{"compound": "O_i defect in amorphous Ga-Zn oxide, cation ratio Ga:Zn = 1:1", "system": "where the defect of charge 0 is a peroxide species, first O coordinated to Ga at 1.93 Å and Zn at 2.02 Å, second to Zn at 1.96 and 1.96 Å, E_F at the bottom of the conduction band, with respect to 1/2 O2", "method": "HISS", "remark": "a learned potential made the glass; not checked against measurements, and a related check on crystals missed; one site in one model; may include the glass's own relaxation", "formation energy (charge 0) [eV]": 1.29, "formation energy (charge -2) [eV]": -2.30}